Simulation summary

The (100) surface of Mo2WTa2 (No. 12) (6.5 Å film) was studied in r2SCAN, where its work function equals 3.99 eV.

Within r2SCAN, the (110) surface of AuIn (P4/mmm) (13.4 Å film) is found to have a work function of 4.33 eV.

Within PBEsol, a (0001)-oriented film of In4Li5 (about 9 Å thick ({111} on the underlying cubic axes)) (remark: doubtful) is found to have a work function of 2.88 eV.

The (010) surface of Ni2GeSi (No. 26) (16.8 Å film) was studied in PBE, where its work function equals 4.17 eV.

Within PBE+D3, the (010) surface of Al2Cu (Cmcm) (5.8 Å film) is found to have a work function of 4.43 eV.

The (110) surface of LaAlGe (lanthanum aluminum germanide) (No. 109) (6.2 Å film) was studied in PBEsol, where its work function equals 3.27 eV.

The (010) surface of PdHfSi (No. 62) (7.7 Å film) was studied in PBEsol, where its work function equals 4.43 eV.

Within PBEsol, the (100) surface of Nb3B2 (No. 127) (6.2 Å film) is found to have a work function of 3.99 eV. Experimentally, Nb3B2 (P4/mbm) has a work function of 3.37 eV (298 K).

Within HSE06, the (001) surface of FeSi-type RuSi (P213) (7.1 Å film) is found to have a work function of 4.73 eV.

Within PBE, the (10-10) surface of omega-titanium (6.6 Å film) is found to have a work function of 3.58 eV. In the lab, Ti (P63/mmc) shows a work function of 4.33 eV (clean surface in vacuum).

Within PBE+D3(BJ), a nanosheet of 1T-titanium diselenide (No. 164) (1 layer) is found to have a work function of 5.29 eV.

The (10-10) surface of Mg2Sn (P-62m) (4.9 Å film) was studied in LDA, where its work function equals 3.78 eV.

The (11-20) surface of MoW6 (No. 148) (11.9 Å film) was studied in MS2, where its work function equals 4.50 eV.

Within PBEsol, the (001) surface of Au (gold) (No. 225) (8.3 Å film) is found to have a work function of 5.18 eV. Measurements on it find a work function of 5.47 eV (fcc, single crystal, (001) face).

Within PBEsol, the (100) surface of FeTeSe (No. 31) (9.3 Å film) (remark: doubtful) is found to have a work function of 4.90 eV.

The (100) surface of rutile-type ruthenium dioxide (4.5 Å film) was studied in PBEsol, where its work function equals 5.43 eV. When RuO2 (tetragonal, P42/mnm) is measured, the work function is 5.2 eV.